Calculated properties

zinc-blende ZnS, substitutional iron impurity at the zinc site
functional: DD-RSH-CAM
remark: this method missed its lab check on levels
zero phonon line (electron capture at charge +1): 2.91 eV
relaxation energy (electron capture at charge +1): 0.39 eV
mean phonon energy (electron capture at charge +1): 40 meV
lower bound on the Huang Rhys factor (electron capture at charge +1): 9.7
classical barrier to nonradiative capture (electron capture at charge +1): 4.10 eV
emission peak if radiative (electron capture at charge +1): 2.52 eV

aqueous HF plus H3O⁺ etching step breaking the Si-O bond of SiH(CH3)2-OSiH3 (silylated oxide or low-k film cluster model), 3 further explicit waters, etchant at 1 mol/L, its parts already together, direct path with no adduct
functional: r2SCAN-D4/SMD//B3LYP-D4
remark: this method missed its lab check
Gibbs energy of the reactant complex relative to the separated reactants (25 °C): 30.0 kJ/mol
Gibbs energy of the transition state relative to the separated reactants (Si-F forms, Si-O breaks and 2 H transfers, 25 °C): 71.5 kJ/mol
Gibbs energy of the product complex relative to the separated reactants (25 °C): 17.9 kJ/mol

TaI5 adsorbed on the Si-terminated TaSi2(10-12) surface precovered with 11.8 Si atoms/nm², 1.53 nm² cell
functional: rev-vdW-DF2
remark: an adsorbed state may be short-lived
net Bader charge on the adsorbate: -0.42 e
work function change on adsorption: 0.13 eV
highest harmonic wavenumber of the adsorbate: 162 cm-1

hydroxylated hexagonal La2O3(0001) (10.0 OH/nm²), O atom (bonded to C, and to 2 La of the surface) of intact adsorbed acetic acid, coverage 0.83 per nm²
functional: r2SCAN ΔSCF on r2SCAN+rVV10 geometries
remark: its lab check passed, but had no case like this; one of several forms of this termination; the surface is metastable, as it has a lower form; at best metastable, as a reacted form is lower; a bond of the surface opens; a little less sure, as it converged slowly
core-level O 1s binding energy (from the vacuum level of the adsorbate-free surface, calibrated to one measured line): 534.27 eV

c-diindium trioxide, pair made of a substitutional hafnium impurity at the indium site and an oxygen self-interstitial, charge -1, C1 symmetry
functional: PBEsol at r2SCAN's lattice
bond length O-Hf (at the defect, 80-site cell, one k-point): 2.012 Å

amorphous In-Zn oxide (In:Zn = 2:1), In atom (bonded to 5 O; 3.56 Å from the defect) at an O vacancy (charge 0; the missing O was bonded to 3 In; nearest metals In at 1.7 Å, In at 2.1 Å, In at 3.4 Å, In at 3.6 Å and In at 3.8 Å)
functional: LAK on r2SCAN geometries
remark: such values missed their lab check, which had only other elements; a learned potential made the glass; it may ionize in a larger cell
quadrupole coupling C_Q of ¹¹⁵In: -159 MHz

PtAl [P213], free-standing 0.73 nm thick (100) film, 6 atomic layers, both faces Al/Pt-terminated and cut 0.92 Å above the next Al/Pt layer, with 4.2 O atoms/nm² adsorbed in an ordered layer on the top face
functional: RPBE on rescaled r2SCAN geometries
remark: this method missed its lab check on elements' work functions
work function (mean of the top and bottom faces): 4.77 eV

RuOF4* → RuOF3* + F* on Ru(0001) precovered with 9.8 O/nm², 1.02 nm² cell
functional: harmonic transition-state theory on rev-vdW-DF2
remark: this method missed its lab check on clean surfaces' barriers; the barrier may be too high, as the path starts above the reactants' lowest state; the layer rearranges into a higher form than its reference, and a lower one may exist; the path may rise further; only an estimate, as no saddle converged; may be too fast, as any rise to the separated fragments isn't counted
log10 of the reaction probability per collision from the gas (300 °C, if the layer doesn't block it): 0.0

α-quartz SiO2 [P3221], Hf on Si's site next to S on O's site, charge 0, atom: O with 1 Si at 1.60 Å and 1 Hf at 1.92 Å, 1.9 Å from the defect
functional: r2SCAN ΔSCF
remark: such values missed their lab check
core-level O 1s binding-energy shift (relative to the perfect crystal): -0.99 eV
initial-state part of the O 1s shift (relative to the perfect crystal): -0.34 eV
final-state (screening) part of the O 1s shift (relative to the perfect crystal): -0.65 eV

gaseous PMe2(tBu), name: (tert-butyl)dimethylphosphine
functional: binary-encounter-Bethe (BEB) theory on G0W0 levels//ωB97X-D3(BJ)
remark: not checked against measurements
electron-impact ionization rate coefficient (Maxwellian electrons, kT = 2 eV): 7e-16 m³/s
electron-impact ionization rate coefficient (Maxwellian electrons, kT = 3 eV): 5.1e-15 m³/s
electron-impact ionization rate coefficient (Maxwellian electrons, kT = 5 eV): 3.2e-14 m³/s
electron-impact ionization rate coefficient (Maxwellian electrons, kT = 10 eV): 1.6e-13 m³/s

amorphous In-Ga-Zn oxide (In:Ga:Zn = 1:3:6), O atom (neighbours Ga at 1.82 Å (which has 4 O), Zn at 2.00 Å (5 O), Zn at 2.01 Å (4 O), Zn at 2.41 Å (5 O)), defect-free, quenched sample 8, 1 eV broadening, energy scale calibrated to ZnO's measured peak
functional: LAK with a full core hole on r2SCAN geometries
remark: such values missed their lab check; a learned potential made the glass
onset of the O K-edge absorption (where the cross-section reaches 0.25 Mb): 532.06 eV
centroid of the O K-edge absorption (over 528 to 548 eV): 538.66 eV
peak energy of the O K-edge absorption (1st of 4 peaks): 534.2 eV
peak energy of the O K-edge absorption (2nd of 4 peaks): 537.5 eV
peak energy of the O K-edge absorption (3rd of 4 peaks): 543.1 eV
peak energy of the O K-edge absorption (4th of 4 peaks): 545.9 eV

monoclinic hafnium(IV) oxide, pair made of a substitutional silicon impurity at the hafnium site and a hydrogen interstitial, net spin 0 μB at charge +1 and 1 μB at charge 0
functional: HSE06
remark: one charge is never the lowest (negative U); one vibration describes it poorly; such values missed their lab check
Huang Rhys factor (charge +1, from the geometry of charge 0): 53
effective phonon energy (charge +1, along the +1/0 configuration coordinate): 54 meV
effective phonon energy (charge 0, along the +1/0 configuration coordinate): 30 meV

amorphous Ga-Zn oxide (Ga:Zn = 1:5), O atom (bonded to 1 Ga and 3 Zn at 1.89 to 2.08 Å), defect-free, quenched sample 5
functional: HSE06 on r2SCAN geometries
remark: such values missed their lab check; a learned potential made the glass
quadrupole coupling C_Q of ¹⁷O: -3.15 MHz

Na-doped tetragonal (P42/nmc) Hf0.5Zr0.5O2 with Na on 6.25% of cation sites and compensating vacancies on 4.69% of O sites, stress-free, one quasi-random Hf15Zr15Na2O61 cell
functional: r2SCAN+rVV10
remark: the tetragonal cell is distorted, and is tetragonal only on average
volume per cation site: 33.23 Å³

gas-phase dissociative electron attachment e⁻ + CoCp(NCMe) → Co(NCMe)⁻ (as loosely held pieces) + Cp, NCMe: acetonitrile
functional: B2GP-PLYP-D3(BJ)//ωB97X-D3(BJ)
remark: not checked against measurements; a ground state's spin is unsure; spin-contaminated
thermochemical threshold energy at 0 K: 2.60 eV

vitreous Zn2SiO4, reaction Si-O + NH3 → Si-NH2 + H-O of one molecule with one Si-O bond, at one 1.65 Å bond picked for a low product, with the attacked Si bonded to 4 O, and the leaving O to 1 Si and 2 Zn at angles of 119° and 123° to the bond, in the product
functional: r2SCAN+rVV10
remark: a learned potential made the glass; other bonds change too
distance from the attacked Si to the leaving O: 3.71 Å
distance from the attacked Si to the molecule's N: 1.75 Å
distance from the molecule's N to the transferred H: 3.28 Å
distance from the leaving O to the transferred H: 0.98 Å

a-In-Ga-O (cation ratio In:Ga = 1:5), O atom (bonded to 2 In and 1 Ga; to 1 In and 2 Ga without the defect; 2.80 Å from the defect) at an O vacancy holding one H (charge +1; as H on metal; the missing O was bonded to 1 In and 2 Ga; nearest metals Ga at 1.6 Å, In at 2.3 Å, Ga at 2.7 Å, Ga at 2.9 Å and Ga at 3.2 Å)
functional: r2SCAN
remark: such values missed their lab check; a learned potential made the glass; includes a lasting rearrangement of the glass
quadrupole coupling C_Q of ¹⁷O: 4.67 MHz
field-gradient asymmetry η: 0.24

hexagonal boron nitride, substitutional carbon impurity at the nitrogen site, at the measured lattice, charge +1
functional: r2SCAN
remark: such values missed their lab check
initial-state N 1s binding-energy shift from the perfect crystal (mean over 6 atoms 2.5 Å from the defect's centre): 0.93 eV
initial-state N 1s binding-energy shift from the perfect crystal (one atom 3.6 Å from the defect's centre): 0.65 eV

gas-phase dissociative attachment (e + Pt(O2CH)2 → O2CH⁻ + Pt(O2CH))
functional: CCSD(T)//ωB97X-D3(BJ)
remark: not checked against measurements
thermochemical threshold energy at 0 K: 1.35 eV

the reaction MoF6* → MoF5* + F* on Si-terminated Mo3Si(110) precovered with 7.4 Cl per nm², 1.35 nm² cell
functional: r2SCAN+rVV10//rev-vdW-DF2
remark: the same calculation in rev-vdW-DF2 missed its lab check on clean surfaces' barriers; the layer rearranges into a higher form than its reference, and a lower one may exist; any barrier to entering the layer is left out
energy of the transition state relative to the gas-phase reactant: -1.23 eV

bare MgO(100), F atom (in C4F5; bonded to C; F-C 1.31 Å; one of 2 alike) of reacted hexafluorobutadiene (split into C4F5 (on Mg and O) and F (on Mg)), coverage 0.71 per nm²
functional: r2SCAN on r2SCAN+rVV10 geometries
remark: other products may be lower
Bader charge of F (ground state): -0.65 e
Bader charge of F (with the core hole, counting its charge): 0.07 e
adsorbate's gain of Bader electrons with the core hole (which overstates the charge transfer): 0.15

solid Fe(C5H6ClO2)3 (C5H6ClO2 has SMILES CC(=O)C(Cl)=C(C)[O-]), molecular crystal, space group C2/c, 2 formula units per primitive cell
functional: rev-vdW-DF2
mean Fe-O bond length: 2.019 Å
shortest intermolecular Cl-H contact: 2.68 Å
shortest intermolecular H-H contact: 2.25 Å
shortest intermolecular C-H contact: 2.83 Å
shortest intermolecular Fe-Cl contact: 4.11 Å

Zr-doped wurtzite ZnO with Zr on 2.08% of cation sites and charge-compensating vacancies on 2.08% of cation sites, stress-free, one quasi-random Zn46ZrO48 cell, uniform polarization reversal through the layered hexagonal structure
functional: r2SCAN
remark: the same calculation in r2SCAN+rVV10 missed its lab check; real films switch at far lower fields
intrinsic coercive field from the path's steepest slope (forward): 15.1 MV/cm
intrinsic coercive field from the path's steepest slope (backward): 16.2 MV/cm

beta-Ga2O3 [C2/m], In on Ga's site next to interstitial O, in its lowest form at each charge
functional: HSE06
remark: the pair may not be bound; not checked against measurements
transition level above valence band (0/-2): 3.07 eV
pressure coefficient of the transition level's height above the valence band (0/-2): -2 meV/GPa
pressure coefficient of the transition level's depth below the conduction band (0/-2): 48 meV/GPa